When a (11-21)-oriented LaNiIn surface (space group P-62m) is calculated with RPBE, the adsorption energy of atomic nitrogen at the GGA-RPBE level is -0.89 eV.

When a (103)-oriented ThNi<sub>2</sub>Si<sub>2</sub> surface (space group I4/mmm) is calculated with RPBE, the adsorption energy of atomic nitrogen at the GGA-RPBE level is -1.33 eV.

When a (210)-oriented NbRuP surface (space group Pnma) is calculated with RPBE, the adsorption energy of atomic nitrogen at the GGA-RPBE level is -0.58 eV.

We ran RPBE on a (20-1)-oriented Tm<sub>3</sub>Cu<sub>4</sub>Sn<sub>4</sub> surface (space group C2/m) and found that its adsorption energy of atomic nitrogen at the GGA-RPBE level is -0.08 eV.